Calculated properties

crystal; symmetry; system; functional; remark; result
SiH3Cl adsorbate on the Si termination of TiSi2(111) (C54 structure) with an existing bromine adlayer of 8.8 atoms nm⁻²; -; A = 1.36 nm²; optB88-vdW//rev-vdW-DF2; "the same calculation in rev-vdW-DF2 missed its lab check on clean surfaces; the surface itself rearranges; the layer rearranges into a lower form than its reference; a pose with a barely broken bond is lower; an adsorbed state may be short-lived; the search may have missed a lower arrangement of the layer; may include a further rebuilding of the surface; the layer is metastable"; adsorption energy penalty vs. the clean surface (positive = weaker binding) -0.05 eV
ZnO; -; Li in an interstitial position neighboring a Na substitutional on Zn, charge 0, Cs symmetry, local vibrational mode: the highest of 2; r2SCAN meta-GGA; "its lab check passed, but had no case like this; the structure may be metastable in r2SCAN"; harmonic isotope shift for ⁷Li → ⁶Li substitution at the defect Li site 35.4 cm^-1
monoclinic HfO2; P2_1/c; N in an interstitial position neighboring a Ti substitutional on Hf, charge +2, spin 1/2, about C1 symmetry, nucleus: Ti with 7 O at 1.88 to 2.22 Å and 1 N at 2.59 Å, part of the defect, 2.59 Å from the atom with the most spin; DD-PBE0 on HSE06 geometries; transition-metal guests' couplings missed their lab check; "⁴⁷Ti isotropic hyperfine coupling constant -2.60 MHz; A_dip(⁴⁷Ti) (A∥ = A_iso + 2A_dip) -0.38 MHz"
V_O + H near the interface of a-HfO2 on a-SiO2; -; d_int = 0.8 Å (in a-SiO2, from interface #1); r2SCAN meta-GGA; "one site in one model; includes a wider rearrangement of the stack; not checked against measurements"; "hydrogen binding energy (positive when bound, relative to the free atom) for a charge-conserving reaction at q = -1 4.26 eV; binding energy of H relative to a free H atom (positive if bound), Fermi level at the CBM of amorphous HfO2 3.04 eV"
gaseous As(NH2)(OtBu)2⁺; -; doublet, cation of: aminobis(tert-butoxy)arsine; ωB97X-D3(BJ); -; "lowest Hirshfeld spin population on one tert-butoxo ligand 0.14; highest Hirshfeld spin population on one tert-butoxo ligand 0.20"
N2H4 adsorbed on fluorinated bixbyite In2O3(111) with 3.4 bridging F per nm²; -; intact molecule, surface coverage 0.56 nm^-2; rev-vdW-DF2//r²SCAN+rVV10; not checked against measurements; binding energy to the surface (negative if bound) -1.53 eV
gaseous Sn(O)H; -; name: hydridooxotin; binary-encounter-Bethe (BEB) theory on G0W0 levels//ωB97X-D3(BJ); not checked against measurements; "total ionization cross section at an incident electron energy of 10 eV 0.0604 Å²; total ionization cross section at an incident electron energy of 12 eV 0.519 Å²; total ionization cross section at an incident electron energy of 15 eV 1.51 Å²; total ionization cross section at an incident electron energy of 20 eV 3.06 Å²; total ionization cross section at an incident electron energy of 30 eV 4.90 Å²; total ionization cross section at an incident electron energy of 50 eV 6.15 Å²"
aqueous-phase Ge–Ge cleavage reaction of Ge(GeH3)(OH)F-GeH3 (a cluster model for Ge) with HF; -; extra explicit waters: 3, etchant: 1 M, mechanism: associative; PBE0-D3(BJ)/SMD//B3LYP-D4; "this method missed its lab check; ωB97M-V's barriers for Ge and SiGe are far above those from measured etch rates"; "ΔG‡ at 25 °C (maximum rise in G from the reactants or any prior minimum) 140.8 kJ/mol; log10 k (Eyring, per bond, k in s⁻¹, 25 °C, 1 M etchant) -11.9"
amorphous InGaZnO4 with a low mass density of 5.53 g cm⁻³; -; "H atom (neighbours Zn at 1.59 Å (which has 3 O); nearest O at 2.62 and 2.79 Å; H at 1.83 Å) at two interstitial H from a split H2 (charge 0; as one H on metal and a hydroxyl; the metals nearest to either H are Zn at 1.6 Å, Ga at 2.4 Å, Zn at 2.5 Å, Ga at 2.6 Å and Zn at 2.7 Å)"; HSE06 on r²SCAN geometries; "such values missed their lab check, which had only other elements; a learned potential made the glass"; "electric quadrupole coupling constant C_Q of the ²H nucleus 0.061 MHz; η (EFG) 0.14"
amorphous GaZnO_x (Ga/Zn = 1/1); -; "Zn atom (bonded to 4 O; 3.23 Å from the defect) at an O vacancy (charge 0; the missing O was bonded to 2 Ga and 1 Zn; nearest metals Ga at 1.4 Å, Zn at 1.8 Å, Ga at 2.0 Å, Zn at 3.1 Å and Zn at 3.2 Å)"; LAK on r²SCAN geometries; "such values missed their lab check; a learned potential made the glass"; C_Q(⁶⁷Zn) -20.3 MHz
pristine copper (111) substrate; -; C atom (bonded to 3 C) of intact adsorbed (1,3-cyclohexadiene)(methylcyclopentadienyl)iridium, θ = 0.67 nm⁻²; r²SCAN+rVV10; partly dissociated, with a bond stretched by over 18%; "shortest C–C bond length 1.39 Å; longest C-C bond distance 1.49 Å; Δz above the uppermost heavy atom of the adsorbate-free surface 2.6 Å"
α-quartz SiO2(10-10) with 7.6 vicinal silanols per nm², after adsorbing 0.8 HF per nm²; -; reaction HF(g) → HF(surface, split or whole), cell area 1.31 nm²; r²SCAN+rVV10; not checked against measurements; ΔE_r averaged over coverage from 0 to this value -0.85 eV
GaN; -; F in an interstitial position neighboring an In substitutional on Ga, most favourable atomic arrangement for each defect charge; HSE06 hybrid DFT; not checked against measurements; "variation in defect formation energy with Fermi level at the top of the valence band, charge state -1, isotropic volume change of -1.5% 285 meV; variation in defect formation energy with Fermi level at the top of the valence band, charge state -1, isotropic volume change of +1.5% -275 meV; formation enthalpy change of the defect in charge state -1 with -2% equibiaxial strain in the (001) plane, Fermi energy at the valence-band edge 543 meV; formation enthalpy change of the defect in charge state -1 with +2% equibiaxial strain in the (001) plane, Fermi energy at the valence-band edge -659 meV; E_form(ε = -1%) − E_form(ε = 0), uniaxial σ ∥ [100], q = -1, E_F = E_V, lowest-energy orientation 51 meV; E_form(ε = +1%) − E_form(ε = 0), uniaxial σ ∥ [100], q = -1, E_F = E_V, lowest-energy orientation -132 meV"
HfZrO4; Pc; C on O's site next to La on Hf's site, polar orthorhombic phase, Hf and Zr in alternate (001) planes, charge -1, at a 4-fold site of O, C1 symmetry, atom: the defect's C, with 1 O, 2 Zr, 1 Hf and 1 La as neighbours; r2SCAN meta-GGA; -; "on-site IFC along the stiffest principal axis (rest of the lattice fixed) 29.9 eV/Å²; on-site IFC (intermediate axis, other atoms fixed) 15.9 eV/Å²; self-force constant along the softest principal axis with the rest of the lattice frozen 11.4 eV/Å²"
pristine tantalum (110) substrate; -; "surface Ta atom (bonded to 10 Ta, and to Mo and 2 Cl of the adsorbate; level with the adsorbate-free surface's top heavy atom; one of 2 alike) beside intact adsorbed MoCl5, θ = 0.81 nm⁻²"; r²SCAN on r²SCAN+rVV10 geometries; at best metastable, as a reacted form is lower; "Ta Bader charge (ground state) 0.30 e; final-state partial charge on Ta from Bader analysis, including the charge of the core hole -0.42 e"
O/Al(111) at a coverage of 3.6 atoms/nm²; -; recoil ejection of Al from the surface, one trajectory following a 6.779 eV push of Al directly away from the surface along its normal, 6 Al-Al and 2 Al-O bonds holding it, 0.61 Å beneath the uppermost atom, 0.83 nm² cell at 0 K; r²SCAN molecular dynamics; -; "ΔPE at 66.47 fs 4.61 eV; ΔPE at 83.8 fs 5.27 eV; ΔPE at 104.8 fs 5.38 eV; ΔPE at 128.79 fs 5.57 eV"